{"compound": "monoclinic HfO2", "space_group": "P21/c, no. 14", "system": "phosphorus atom occupying an oxygen lattice site (PO), q = +1, 3-fold coordinated O site, host O–Hf bond lengths 2.04–2.14 Å", "method": "r2SCAN meta-GGA", "Bader charge of one O atom 2.1 Å from the defect center [e]": -1.37, "Hf Bader charge (mean of 2 atoms, 2.3 Å from defect centre) [e]": 2.49, "Bader charge of one Hf atom 2.7 Å from the defect center [e]": 2.61, "Bader charge on a single O atom at 2.7 Å from the defect centre, the lower of 2 distinct values there [e]": -1.36, "Bader charge on a single O atom at 2.7 Å from the defect centre, the higher of 2 distinct values there [e]": -1.29, "Bader charge of one O atom 2.8 Å from the defect center [e]": -1.31}
{"compound": "quartz (SiO2)", "space_group": "P3221, no. 154", "system": "mercury atom occupying a silicon lattice site (HgSi), charge -2, atom: O with 1 Si at 1.57 Å and 1 Hg at 2.13 Å, 2.1 Å from the defect", "method": "r2SCAN meta-GGA", "O Bader charge q (ground state) [e]": -1.40, "Bader charge difference Δq of O (defective minus pristine crystal) [e]": 0.22}